Simulation summary

When Heusler Ru₂HfSn [Fm3̄m] is calculated with BLYP, the formation energy is -0.48 eV per atom. We ran BEEF-vdW on chalcopyrite AgAlSe₂ [I4̄2d] and found that its formation energy is -0.62 eV per atom.